[r2SCAN meta-GGA] Ti3N (P6322) (remark: doubtful: the average over energy may be far from the value at the Fermi level itself, and can even change the other way): DOS within ~0.2 eV of EF = 0.476 states/eV per atom
[HSE06 hybrid DFT] CoAg (P4/nmm): DOS within ~0.2 eV of EF = 0.391 states/eV per atom, spin polarisation in the vicinity of the Fermi level = -48.05 %, maximum spin magnetic moment on a single atom = 2.112 Bohr magnetons
[GGA-PBEsol] MgLaNi2As2 (P-3m1): DOS within ~0.2 eV of EF = 0.504 states/eV per atom
[r2SCAN meta-GGA] Sc2Ni2Zn (Immm), at 6 GPa: DOS within ~0.2 eV of EF = 0.573 states/eV per atom
[HSEsol] Pt4NiCuGa2 (P4/mmm): DOS within ~0.2 eV of EF = 0.306 states/eV per atom
[MS1] CrAs (I41md), constrained to the VAs lattice: DOS within ~0.2 eV of EF = 0.766 states/eV per atom, mean carrier speed at the Fermi energy = 2.222 10⁵ m/s, spin polarisation in the vicinity of the Fermi level = -6.30 %, maximum spin magnetic moment on a single atom = 2.027 Bohr magnetons [experiment: unstrained CrAs (MnP type): ordered moment = 1.7 μB (for Cr, double-helix order)]
[HSE06 hybrid DFT] Cd6Si2NF (Fm-3m), constrained to the Ca6Si2NF lattice: DOS within ~0.2 eV of EF = 0.290 states/eV per atom
[SCAN] Sc3Ru2Pt (P4/mmm): DOS within ~0.2 eV of EF = 0.437 states/eV per atom
[HSE06 hybrid DFT] Cd3PbS3Se (P4/mmm): DOS within ~0.2 eV of EF = 0.080 states/eV per atom
[optPBE-vdW] Rh8Ag (I4/mmm): DOS within ~0.2 eV of EF = 1.558 states/eV per atom
[r²SCAN+D3(BJ)] CuSnBi (R-3m): DOS within ~0.2 eV of EF = 0.383 states/eV per atom
[HSE06 hybrid DFT] PtPd2Tl (P4/mmm): DOS within ~0.2 eV of EF = 0.475 states/eV per atom, mean carrier speed at the Fermi energy = 5.828 10⁵ m/s